Relaxed structures from a DFT study of Ga at the coincidence interface of Cu(111) with β-Si3N4(0001)

They can include metastable forms and reference structures, such as a clean host or a free molecule. Learned potentials proposed many of the starting structures, and made any amorphous part.

A periodic cell (Cu59GaN32Si24), relaxed in r2SCAN with the first 23 atoms held:
116
Lattice="7.5849 0 0 -3.7924 6.5687 0 0 0 25.8632" pbc="T T T"
N 2.398 0.211 22.353
N 6.218 1.977 22.353
Si 0.215 2.674 22.405
N 0.006 4.386 22.438
N 2.779 4.402 22.353
Si -1.581 5.061 22.405
Si 1.384 5.423 22.405
Si 2.376 1.151 23.797
Si 5.415 1.488 23.797
N 1.024 2.183 23.835
N 3.799 2.197 23.798
Si 3.604 3.951 23.797
N -2.411 4.607 23.835
N 1.406 6.37 23.835
Cu 0.073 2.855 25.473
Cu -1.353 5.094 25.473
Cu 1.299 5.21 25.473
Cu 3.699 0.677 25.832
Cu 5.165 2.87 25.832
Cu 2.532 3.043 25.832
Cu 1.276 0.68 25.851
Cu 6.373 0.77 25.851
Cu 3.747 5.14 25.851
Cu 0.005 4.388 1.669
Cu 1.265 2.211 1.945
Cu -2.508 4.383 1.947
Cu 1.259 6.567 1.949
Cu 0.005 0.009 2.008
Cu -1.215 2.216 1.967
Cu 3.798 2.199 1.982
Cu 2.497 4.417 1.966
Cu -1.262 6.53 1.966
Cu 0.004 1.48 4.03
Cu 2.521 1.467 4.012
Cu 5.064 1.473 4.013
Cu -1.248 3.676 3.981
Cu 1.243 3.671 3.973
Cu 3.787 3.671 4.011
Cu -2.523 5.844 4.021
Cu 0.003 5.83 3.984
Cu 2.518 5.855 4.029
Cu 1.254 0.742 6.078
Cu 3.787 0.739 6.062
Cu 6.317 0.748 6.081
Cu -0.007 2.942 6.075
Cu 2.515 2.939 6.056
Cu 5.057 2.942 6.06
Cu -1.27 5.127 6.072
Cu 1.256 5.121 6.074
Cu 3.79 5.133 6.071
Cu 2.51 0.026 8.148
Cu 5.057 0.025 8.128
Cu 1.258 2.197 8.121
Cu 3.788 2.207 8.109
Cu 6.304 2.194 8.145
Cu -0.019 4.407 8.117
Cu 2.541 4.402 8.13
Cu 5.04 4.403 8.128
Cu -0.008 0.017 8.16
Cu -0.024 1.48 10.239
Cu 2.534 1.487 10.214
Cu 5.026 1.472 10.217
Cu 3.812 3.65 10.22
Cu -1.277 3.681 10.163
Ga 1.237 3.677 10.204
Cu 2.515 5.845 10.243
Cu -2.516 5.858 10.236
Cu -0.007 5.854 10.168
Cu 3.787 0.648 12.25
Cu 5.156 2.977 12.247
Cu 6.243 0.615 12.251
Cu 1.186 0.863 12.258
Cu 2.461 2.972 12.263
Cu 3.954 5.121 12.255
N 0.008 4.387 13.491
Si 0.281 2.657 13.623
Si -1.627 5.011 13.614
Si 1.367 5.493 13.617
N 2.436 0.157 13.655
N 6.244 2.04 13.657
N 2.713 4.397 13.655
N 3.796 2.197 14.989
Si 2.42 1.145 15.078
Si 5.395 1.531 15.078
N 1.032 2.178 15.126
Si 3.577 3.916 15.077
N -2.419 4.601 15.121
N 1.404 6.381 15.123
N 0.006 4.386 16.522
N 2.398 0.224 16.554
N 6.205 1.972 16.554
Si 0.203 2.671 16.561
N 2.79 4.396 16.553
Si -1.579 5.072 16.558
Si 1.392 5.416 16.558
Si 2.411 1.167 18.004
Si 5.382 1.511 18.005
N 1.009 2.181 18.016
N 3.798 2.197 17.99
Si 3.6 3.913 18.004
N -2.406 4.62 18.014
N 1.414 6.358 18.015
N 2.391 0.224 19.459
N 6.21 1.964 19.459
Si 0.205 2.672 19.472
N 0.006 4.386 19.471
N 2.794 4.402 19.459
Si -1.579 5.07 19.471
Si 1.39 5.416 19.472
Si 2.408 1.17 20.91
Si 5.382 1.506 20.91
N 1.01 2.185 20.925
N 3.798 2.197 20.93
Si 3.604 3.914 20.91
N -2.402 4.617 20.925
N 1.41 6.356 20.925

A periodic cell (Cu59GaN32Si24), relaxed in r2SCAN with the first 23 atoms held:
116
Lattice="7.5849 0 0 -3.7924 6.5687 0 0 0 25.8632" pbc="T T T"
N 2.398 0.211 22.353
N 6.218 1.977 22.353
Si 0.215 2.674 22.405
N 0.006 4.386 22.438
N 2.779 4.402 22.353
Si -1.581 5.061 22.405
Si 1.384 5.423 22.405
Si 2.376 1.151 23.797
Si 5.415 1.488 23.797
N 1.024 2.183 23.835
N 3.799 2.197 23.798
Si 3.604 3.951 23.797
N -2.411 4.607 23.835
N 1.406 6.37 23.835
Cu 0.073 2.855 25.473
Cu -1.353 5.094 25.473
Cu 1.299 5.21 25.473
Cu 3.699 0.677 25.832
Cu 5.165 2.87 25.832
Cu 2.532 3.043 25.832
Cu 1.276 0.68 25.851
Cu 6.373 0.77 25.851
Cu 3.747 5.14 25.851
Cu 0.018 4.389 1.665
Cu 1.278 2.212 1.946
Cu -2.495 4.386 1.942
Cu 1.27 6.567 1.947
Cu 0.015 0.01 2.005
Cu -1.202 2.219 1.962
Cu 3.81 2.199 1.977
Cu 2.508 4.417 1.967
Cu -1.251 6.532 1.966
Cu 0.027 1.482 4.025
Cu 2.547 1.466 4.008
Cu 5.09 1.475 4.007
Cu -1.221 3.679 3.97
Cu 1.266 3.671 3.974
Cu 3.813 3.67 4.002
Cu -2.501 5.846 4.02
Cu 0.027 5.83 3.978
Cu 2.542 5.856 4.025
Cu 2.549 2.941 6.049
Cu 5.095 2.948 6.05
Cu 1.289 0.746 6.072
Cu 3.825 0.738 6.051
Cu 6.352 0.748 6.077
Cu 0.028 2.943 6.069
Cu -1.233 5.125 6.064
Cu 1.291 5.122 6.068
Cu 3.824 5.13 6.065
Cu 0.03 0.017 8.148
Cu 2.558 0.025 8.125
Cu 5.101 0.023 8.124
Cu -1.236 2.204 8.135
Cu 1.296 2.2 8.116
Cu 3.832 2.215 8.089
Cu -2.502 4.414 8.125
Cu 0.031 4.405 8.112
Cu 2.579 4.403 8.126
Cu -1.219 3.693 10.139
Cu 1.288 3.678 10.115
Cu 0.049 5.849 10.149
Cu 0.009 1.492 10.214
Cu 2.591 1.488 10.157
Cu 5.078 1.474 10.199
Cu 3.858 3.674 10.197
Cu 2.551 5.835 10.242
Cu -2.454 5.899 10.234
Cu 3.814 0.632 12.239
Cu 6.271 0.627 12.239
Ga 2.521 3.048 12.18
Cu 5.198 3.001 12.222
Cu 4.032 5.193 12.233
Cu 1.237 0.97 12.254
N 0.016 4.379 13.505
N 2.713 4.423 13.64
Si -1.618 5.005 13.618
Si 1.342 5.523 13.608
N 2.442 0.15 13.657
N 6.229 2.043 13.662
Si 0.258 2.648 13.651
N 3.78 2.204 14.974
Si 2.411 1.139 15.081
Si 5.383 1.536 15.079
N 1.025 2.173 15.141
Si 3.572 3.924 15.078
N -2.425 4.604 15.122
N 1.401 6.385 15.127
N 0 4.387 16.524
N 2.398 0.223 16.557
N 6.192 1.978 16.556
Si 0.195 2.671 16.57
N 2.784 4.399 16.55
Si -1.585 5.072 16.56
Si 1.384 5.419 16.56
Si 2.406 1.167 18.007
Si 5.375 1.512 18.007
N 1.002 2.179 18.02
N 3.791 2.199 17.986
Si 3.594 3.914 18.004
N -2.412 4.621 18.015
N 1.409 6.359 18.016
N 2.389 0.224 19.46
N 6.204 1.966 19.46
Si 0.2 2.672 19.476
N 0.002 4.386 19.471
N 2.789 4.402 19.459
Si -1.583 5.071 19.473
Si 1.386 5.417 19.473
Si 2.407 1.17 20.911
Si 5.38 1.507 20.912
N 1.008 2.185 20.925
N 3.796 2.197 20.929
Si 3.602 3.914 20.91
N -2.404 4.617 20.925
N 1.408 6.357 20.925

A periodic cell (Cu59GaN32Si24), relaxed in r2SCAN with the first 23 atoms held:
116
Lattice="7.5849 0 0 -3.7924 6.5687 0 0 0 25.8632" pbc="T T T"
N 2.398 0.211 22.353
N 6.218 1.977 22.353
Si 0.215 2.674 22.405
N 0.006 4.386 22.438
N 2.779 4.402 22.353
Si -1.581 5.061 22.405
Si 1.384 5.423 22.405
Si 2.376 1.151 23.797
Si 5.415 1.488 23.797
N 1.024 2.183 23.835
N 3.799 2.197 23.798
Si 3.604 3.951 23.797
N -2.411 4.607 23.835
N 1.406 6.37 23.835
Cu 0.073 2.855 25.473
Cu -1.353 5.094 25.473
Cu 1.299 5.21 25.473
Cu 3.699 0.677 25.832
Cu 5.165 2.87 25.832
Cu 2.532 3.043 25.832
Cu 1.276 0.68 25.851
Cu 6.373 0.77 25.851
Cu 3.747 5.14 25.851
Cu 0.008 4.387 1.664
Cu 1.268 2.211 1.945
Cu -2.506 4.383 1.945
Cu 1.261 6.563 1.944
Cu 0.007 0.008 2.003
Cu -1.214 2.217 1.966
Cu 3.8 2.199 1.978
Cu 2.499 4.415 1.964
Cu -1.261 6.529 1.965
Cu 0.008 1.478 4.021
Cu 2.528 1.464 4.005
Cu 5.068 1.469 4.006
Cu -1.242 3.676 3.977
Cu 1.246 3.67 3.97
Cu 3.793 3.668 4.007
Cu -2.522 5.843 4.021
Cu 0.007 5.827 3.976
Cu 2.523 5.851 4.022
Cu 2.517 2.934 6.048
Cu 5.066 2.939 6.05
Cu 1.264 0.746 6.064
Cu 3.795 0.734 6.051
Cu 6.324 0.744 6.07
Cu 0 2.937 6.07
Cu -1.261 5.123 6.07
Cu 1.26 5.12 6.067
Cu 3.795 5.126 6.068
Cu 0.009 0.023 8.129
Cu 2.516 0.032 8.131
Cu 5.064 0.024 8.115
Cu 1.255 2.197 8.126
Cu 3.787 2.207 8.093
Cu 6.31 2.197 8.139
Cu -2.54 4.399 8.123
Cu -0.009 4.395 8.12
Cu 2.535 4.388 8.117
Cu 1.245 3.674 10.146
Cu 2.549 5.824 10.149
Cu 0.008 5.854 10.126
Cu -0.028 1.501 10.231
Cu 2.522 1.507 10.198
Cu 5.01 1.491 10.199
Cu -1.264 3.69 10.155
Cu 3.796 3.656 10.197
Cu -2.487 5.856 10.22
Cu 3.731 0.636 12.231
Ga 6.185 0.634 12.201
Cu 1.178 0.896 12.232
Cu 2.409 3.011 12.232
Cu 5.131 3.022 12.238
Cu 3.929 5.121 12.227
N -0.021 4.393 13.508
N 2.39 0.154 13.645
N 6.254 2.02 13.646
Si 0.301 2.678 13.615
Si -1.663 5.003 13.61
N 2.691 4.402 13.661
Si 1.329 5.478 13.666
N 3.788 2.193 14.98
Si 2.405 1.142 15.07
Si 5.387 1.537 15.088
N 1.026 2.187 15.127
Si 3.561 3.912 15.076
N -2.433 4.591 15.127
N 1.393 6.387 15.147
N 2.387 0.224 16.549
N -0.001 4.391 16.527
N 6.201 1.978 16.555
Si 0.202 2.676 16.563
N 2.78 4.393 16.557
Si -1.589 5.071 16.558
Si 1.386 5.418 16.576
Si 2.406 1.166 18.001
Si 5.379 1.514 18.009
N 1.005 2.182 18.016
N 3.793 2.196 17.987
Si 3.595 3.912 18.006
N -2.411 4.62 18.016
N 1.412 6.361 18.025
N 2.388 0.224 19.457
N 6.207 1.968 19.461
Si 0.204 2.673 19.474
N 0.004 4.387 19.473
N 2.791 4.4 19.462
Si -1.581 5.07 19.472
Si 1.389 5.417 19.478
Si 2.407 1.169 20.909
Si 5.381 1.508 20.912
N 1.009 2.185 20.925
N 3.797 2.196 20.93
Si 3.603 3.913 20.911
N -2.403 4.617 20.925
N 1.409 6.357 20.928

A periodic cell (Cu59GaN32Si24), relaxed in r2SCAN with the first 23 atoms held:
116
Lattice="7.5849 0 0 -3.7924 6.5687 0 0 0 25.8632" pbc="T T T"
N 2.398 0.211 22.353
N 6.218 1.977 22.353
Si 0.215 2.674 22.405
N 0.006 4.386 22.438
N 2.779 4.402 22.353
Si -1.581 5.061 22.405
Si 1.384 5.423 22.405
Si 2.376 1.151 23.797
Si 5.415 1.488 23.797
N 1.024 2.183 23.835
N 3.799 2.197 23.798
Si 3.604 3.951 23.797
N -2.411 4.607 23.835
N 1.406 6.37 23.835
Cu 0.073 2.855 25.473
Cu -1.353 5.094 25.473
Cu 1.299 5.21 25.473
Cu 3.699 0.677 25.832
Cu 5.165 2.87 25.832
Cu 2.532 3.043 25.832
Cu 1.276 0.68 25.851
Cu 6.373 0.77 25.851
Cu 3.747 5.14 25.851
Cu 0.002 4.385 1.667
Cu 1.263 2.208 1.947
Cu -2.512 4.38 1.949
Cu 1.257 6.563 1.947
Cu 0.003 0.006 2.006
Cu -1.22 2.214 1.969
Cu 3.794 2.196 1.981
Cu 2.494 4.413 1.967
Cu -1.266 6.527 1.966
Cu -0.003 1.474 4.025
Cu 2.518 1.458 4.011
Cu 5.057 1.464 4.011
Cu -1.255 3.67 3.984
Cu 1.236 3.665 3.975
Cu 3.781 3.663 4.012
Cu -2.531 5.837 4.026
Cu -0.003 5.822 3.979
Cu 2.513 5.848 4.028
Cu 1.243 0.738 6.072
Cu 3.779 0.728 6.061
Cu 6.308 0.738 6.078
Cu -0.019 2.933 6.075
Cu 2.502 2.93 6.056
Cu 5.048 2.932 6.06
Cu -1.275 5.118 6.075
Cu 1.245 5.113 6.076
Cu 3.779 5.121 6.077
Cu 2.491 0.02 8.14
Cu 5.037 0.016 8.125
Cu 1.241 2.191 8.125
Cu 3.77 2.2 8.105
Cu 6.296 2.192 8.148
Cu -0.029 4.384 8.133
Cu 2.521 4.379 8.133
Cu 5.033 4.39 8.128
Cu 7.565 0.012 8.151
Cu -0.031 1.499 10.241
Cu 2.506 1.491 10.201
Cu 5.003 1.476 10.211
Cu 1.211 3.643 10.166
Cu 3.784 3.63 10.216
Cu -1.292 3.674 10.168
Cu -2.521 5.85 10.238
Cu -0.04 5.843 10.155
Ga 2.472 5.81 10.274
Cu 3.77 0.664 12.247
Cu 1.188 0.881 12.247
Cu 2.435 2.986 12.249
Cu 5.147 2.966 12.248
Cu 6.227 0.61 12.257
Cu 3.961 5.101 12.263
N 0.005 4.397 13.485
Si 0.286 2.669 13.614
Si -1.632 5.019 13.612
Si 1.364 5.495 13.629
N 2.427 0.166 13.652
N 6.253 2.036 13.653
N 2.709 4.399 13.66
N 3.801 2.201 14.988
Si 2.421 1.153 15.076
Si 5.4 1.535 15.078
N 1.035 2.189 15.122
Si 3.579 3.919 15.078
N -2.417 4.604 15.122
N 1.403 6.386 15.129
N 0.007 4.391 16.522
N 2.398 0.23 16.551
N 6.208 1.975 16.554
Si 0.206 2.676 16.559
N 2.792 4.399 16.554
Si -1.578 5.077 16.557
Si 1.394 5.42 16.562
Si 2.413 1.17 18.003
Si 5.385 1.514 18.005
N 1.011 2.185 18.015
N 3.8 2.2 17.989
Si 3.602 3.915 18.004
N -2.404 4.623 18.014
N 1.415 6.361 18.017
N 2.392 0.226 19.458
N 6.211 1.967 19.46
Si 0.207 2.674 19.472
N 0.007 4.388 19.471
N 2.795 4.404 19.459
Si -1.578 5.073 19.471
Si 1.392 5.418 19.473
Si 2.409 1.171 20.91
Si 5.383 1.508 20.91
N 1.011 2.186 20.925
N 3.799 2.198 20.931
Si 3.605 3.915 20.91
N -2.401 4.618 20.924
N 1.41 6.357 20.926

A periodic cell (Cu59GaN32Si24), relaxed in r2SCAN with the first 23 atoms held:
116
Lattice="7.5849 0 0 -3.7924 6.5687 0 0 0 25.8632" pbc="T T T"
N 2.398 0.211 22.353
N 6.218 1.977 22.353
Si 0.215 2.674 22.405
N 0.006 4.386 22.438
N 2.779 4.402 22.353
Si -1.581 5.061 22.405
Si 1.384 5.423 22.405
Si 2.376 1.151 23.797
Si 5.415 1.488 23.797
N 1.024 2.183 23.835
N 3.799 2.197 23.798
Si 3.604 3.951 23.797
N -2.411 4.607 23.835
N 1.406 6.37 23.835
Cu 0.073 2.855 25.473
Cu -1.353 5.094 25.473
Cu 1.299 5.21 25.473
Cu 3.699 0.677 25.832
Cu 5.165 2.87 25.832
Cu 2.532 3.043 25.832
Cu 1.276 0.68 25.851
Cu 6.373 0.77 25.851
Cu 3.747 5.14 25.851
Cu 0.009 4.388 1.666
Cu 1.268 2.211 1.946
Cu -2.504 4.384 1.945
Cu 1.262 6.566 1.949
Cu 0.008 0.008 2.007
Cu -1.213 2.216 1.967
Cu 3.801 2.199 1.98
Cu 2.5 4.416 1.967
Cu -1.26 6.53 1.968
Cu 0.009 1.48 4.028
Cu 2.528 1.466 4.01
Cu 5.07 1.472 4.013
Cu -1.24 3.676 3.977
Cu 1.247 3.671 3.973
Cu 3.794 3.671 4.008
Cu -2.52 5.843 4.027
Cu 0.008 5.828 3.98
Cu 2.524 5.855 4.029
Cu 1.261 0.746 6.075
Cu 3.796 0.735 6.055
Cu 6.324 0.747 6.081
Cu 0 2.942 6.076
Cu 2.521 2.941 6.054
Cu 5.066 2.945 6.055
Cu -1.259 5.123 6.07
Cu 1.262 5.121 6.074
Cu 3.793 5.129 6.078
Cu 2.519 0.02 8.131
Cu 5.069 0.019 8.128
Cu -1.268 2.196 8.147
Cu 1.257 2.205 8.119
Cu 3.801 2.211 8.092
Cu -2.531 4.405 8.126
Cu -0.002 4.402 8.13
Cu 2.542 4.406 8.143
Cu -0.004 0.016 8.157
Cu -0.025 1.496 10.246
Ga 2.537 1.499 10.22
Cu 5.046 1.474 10.217
Cu -1.256 3.679 10.153
Cu 1.249 3.684 10.155
Cu 3.822 3.666 10.21
Cu -2.504 5.848 10.245
Cu 0.019 5.837 10.164
Cu 2.52 5.841 10.244
Cu 5.167 2.992 12.245
Cu 3.802 0.624 12.266
Cu 6.248 0.616 12.252
Cu 1.187 0.874 12.266
Cu 2.447 3.002 12.251
Cu 3.95 5.124 12.251
N 0.006 4.387 13.494
Si 0.278 2.658 13.62
Si -1.63 5.009 13.618
Si 1.361 5.495 13.618
N 2.432 0.156 13.659
N 6.24 2.044 13.657
N 2.713 4.406 13.654
N 3.793 2.199 14.988
Si 2.417 1.147 15.08
Si 5.393 1.533 15.078
N 1.029 2.179 15.125
Si 3.574 3.918 15.077
N -2.421 4.601 15.123
N 1.402 6.383 15.125
N 0.004 4.388 16.523
N 2.396 0.226 16.555
N 6.202 1.974 16.554
Si 0.201 2.673 16.56
N 2.788 4.397 16.553
Si -1.581 5.073 16.559
Si 1.39 5.418 16.559
Si 2.41 1.168 18.005
Si 5.381 1.512 18.005
N 1.007 2.182 18.015
N 3.796 2.198 17.99
Si 3.598 3.913 18.004
N -2.407 4.621 18.015
N 1.413 6.359 18.015
N 2.39 0.225 19.459
N 6.209 1.965 19.46
Si 0.204 2.673 19.472
N 0.005 4.387 19.472
N 2.793 4.402 19.459
Si -1.58 5.071 19.472
Si 1.389 5.417 19.472
Si 2.408 1.17 20.91
Si 5.382 1.507 20.91
N 1.009 2.186 20.925
N 3.798 2.197 20.931
Si 3.604 3.914 20.909
N -2.403 4.617 20.925
N 1.409 6.356 20.926

A periodic cell (Cu60GaN32Si24), relaxed in r2SCAN with the first 23 atoms held:
117
Lattice="7.5849 0 0 -3.7924 6.5687 0 0 0 25.8632" pbc="T T T"
N 2.398 0.211 22.353
N 6.218 1.977 22.353
Si 0.215 2.674 22.405
N 0.006 4.386 22.438
N 2.779 4.402 22.353
Si -1.581 5.061 22.405
Si 1.384 5.423 22.405
Si 2.376 1.151 23.797
Si 5.415 1.488 23.797
N 1.024 2.183 23.835
N 3.799 2.197 23.798
Si 3.604 3.951 23.797
N -2.411 4.607 23.835
N 1.406 6.37 23.835
Cu 0.073 2.855 25.473
Cu -1.353 5.094 25.473
Cu 1.299 5.21 25.473
Cu 3.699 0.677 25.832
Cu 5.165 2.87 25.832
Cu 2.532 3.043 25.832
Cu 1.276 0.68 25.851
Cu 6.373 0.77 25.851
Cu 3.747 5.14 25.851
Cu 0.006 4.386 1.652
Cu -1.21 2.217 1.942
Cu 1.267 2.211 1.922
Cu -2.507 4.382 1.922
Cu 2.494 4.418 1.942
Cu -1.264 6.525 1.941
Cu 1.26 6.566 1.923
Cu 0.006 0.007 1.982
Cu 3.799 2.197 1.96
Cu -1.245 3.671 3.932
Cu 1.247 3.667 3.929
Cu 0.006 5.827 3.932
Cu 0.01 1.474 3.977
Cu 2.527 1.461 3.97
Cu 5.069 1.47 3.972
Cu 3.79 3.667 3.97
Cu -2.525 5.84 3.977
Cu 2.524 5.852 3.977
Cu 1.253 0.736 6.011
Cu 3.794 0.737 6.003
Cu 6.33 0.736 6.013
Cu -0.001 2.93 5.987
Cu 2.523 2.932 6.004
Cu 5.059 2.935 6.003
Cu -1.267 5.121 5.986
Cu 1.265 5.122 5.988
Cu 3.792 5.133 6.012
Cu 2.492 0.022 8.036
Cu 5.083 0.022 8.036
Cu 1.254 2.175 8.033
Cu 6.325 2.172 8.042
Cu -0.004 4.393 7.976
Cu 2.548 4.415 8.038
Cu 5.032 4.413 8.033
Cu -0.004 0.014 8.123
Cu 3.79 2.203 8.068
Cu -1.345 3.624 9.944
Cu 1.329 3.624 9.94
Cu -0.009 5.94 9.939
Cu -0.023 1.488 10.218
Cu 2.527 1.489 10.164
Cu 5.035 1.476 10.168
Cu 3.794 3.653 10.166
Cu 2.518 5.834 10.217
Cu -2.519 5.864 10.213
Ga -0.003 4.399 11.635
Cu 3.771 0.563 12.181
Cu 6.233 0.621 12.245
Cu 1.2 0.879 12.244
Cu 2.377 3.042 12.18
Cu 5.225 3.009 12.184
Cu 3.942 5.112 12.245
N 0.004 4.393 13.589
N 2.432 0.165 13.681
N 6.241 2.043 13.683
Si 0.299 2.582 13.686
N 2.712 4.397 13.682
Si -1.714 5.041 13.685
Si 1.426 5.552 13.686
N 3.796 2.2 15.026
Si 2.438 1.139 15.107
Si 5.395 1.556 15.108
Si 3.556 3.907 15.107
N 1.042 2.163 15.181
N -2.446 4.605 15.181
N 1.416 6.404 15.182
N 0.004 4.39 16.533
N 2.41 0.219 16.582
N 6.205 1.99 16.584
Si 0.206 2.675 16.598
N 2.775 4.39 16.583
Si -1.582 5.072 16.597
Si 1.389 5.421 16.597
Si 2.415 1.167 18.026
Si 5.382 1.517 18.027
N 1.012 2.181 18.041
N 3.797 2.199 18.01
Si 3.595 3.912 18.026
N -2.411 4.62 18.041
N 1.413 6.365 18.042
N 2.393 0.222 19.474
N 6.211 1.969 19.475
Si 0.205 2.674 19.49
N 0.005 4.388 19.48
N 2.789 4.402 19.475
Si -1.579 5.071 19.49
Si 1.389 5.418 19.49
Si 2.41 1.171 20.919
Si 5.38 1.508 20.919
N 1.013 2.186 20.933
N 3.798 2.197 20.936
Si 3.604 3.912 20.919
N -2.404 4.614 20.933
N 1.407 6.36 20.934

A slab (Cu59GaN32Si24), relaxed in r2SCAN with the first 23 atoms held:
116
Lattice="7.5849 0 0 -3.7924 6.5687 0 0 0 37.65" pbc="T T F"
N 2.398 0.211 15.464
N 6.218 1.977 15.464
Si 0.215 2.674 15.516
N 0.006 4.386 15.549
N 2.779 4.402 15.464
Si -1.581 5.061 15.516
Si 1.384 5.423 15.516
Si 2.376 1.151 16.909
Si 5.415 1.488 16.909
N 1.024 2.183 16.947
N 3.798 2.197 16.91
Si 3.604 3.951 16.909
N -2.411 4.607 16.947
N 1.406 6.37 16.947
Cu 0.073 2.856 18.585
Cu -1.353 5.094 18.585
Cu 1.298 5.21 18.585
Cu 3.698 0.677 18.944
Cu 5.165 2.87 18.944
Cu 2.532 3.043 18.944
Cu 1.276 0.68 18.962
Cu 6.373 0.77 18.962
Cu 3.747 5.14 18.962
N 0.006 4.386 6.496
N 2.366 0.26 6.712
N 6.192 1.925 6.712
N 2.837 4.405 6.712
Si -0.025 2.71 6.966
Si 1.473 5.198 6.966
Si -1.431 5.251 6.966
Si 2.403 1.184 8.115
Si 5.373 1.495 8.116
Si 3.619 3.911 8.115
N 3.798 2.197 8.155
N 1.031 2.269 8.218
N -2.34 4.557 8.218
N 1.326 6.332 8.218
N 2.35 0.248 9.64
N 6.21 1.916 9.64
N 0.006 4.386 9.645
N 2.835 4.425 9.64
Si 0.184 2.659 9.695
Si -1.579 5.096 9.694
Si 1.413 5.404 9.695
Si 2.412 1.171 11.1
Si 5.38 1.509 11.1
N 1.013 2.193 11.131
N 3.798 2.197 11.11
Si 3.603 3.911 11.1
N -2.397 4.611 11.131
N 1.402 6.355 11.131
N 2.387 0.226 12.563
N 6.21 1.96 12.563
Si 0.203 2.672 12.588
N 0.006 4.386 12.589
N 2.797 4.404 12.563
Si -1.577 5.073 12.588
Si 1.392 5.414 12.588
Si 2.409 1.169 14.017
Si 5.383 1.508 14.017
N 1.01 2.185 14.037
N 3.798 2.197 14.043
Si 3.603 3.913 14.017
N -2.403 4.617 14.037
N 1.41 6.357 14.038
Cu 0.004 4.384 20.651
Cu -1.216 2.212 20.94
Cu 1.266 2.207 20.926
Cu -2.511 4.382 20.926
Cu 2.494 4.414 20.938
Cu -1.267 6.525 20.939
Cu 1.259 6.566 20.926
Cu 0.003 0.006 20.981
Cu 3.796 2.195 20.958
Cu 0.001 1.474 23.007
Cu 2.521 1.452 22.985
Cu 5.066 1.467 22.991
Cu -1.251 3.665 22.96
Cu 1.243 3.665 22.952
Cu 3.784 3.666 22.985
Cu -2.53 5.84 23.008
Cu -0.001 5.827 22.959
Cu 2.518 5.844 23.006
Cu 3.787 0.732 25.036
Cu -0.004 2.934 25.05
Cu 2.513 2.924 25.024
Cu 5.049 2.933 25.036
Cu -1.271 5.112 25.05
Cu 1.249 5.112 25.05
Cu 1.251 0.738 25.064
Cu 6.316 0.731 25.063
Cu 3.786 5.119 25.064
Cu 2.518 0.007 27.104
Cu 5.042 0 27.104
Cu 7.573 0.004 27.147
Cu 1.254 2.201 27.11
Cu 3.775 2.196 27.1
Cu 6.31 2.201 27.094
Cu -0.015 4.385 27.128
Cu 2.514 4.379 27.099
Cu 5.046 4.384 27.114
Cu 5.061 1.453 29.13
Cu -0.02 1.506 29.179
Cu 2.494 1.453 29.152
Cu -1.268 3.662 29.193
Cu 1.233 3.664 29.192
Cu 3.776 3.673 29.151
Cu -2.508 5.824 29.187
Cu -0.017 5.829 29.192
Cu 2.477 5.821 29.179
Cu 3.772 0.773 31.144
Cu 2.541 2.904 31.137
Cu 5 2.896 31.144
Cu 1.238 0.735 31.155
Cu 3.77 5.114 31.157
Ga 6.299 0.72 31.286
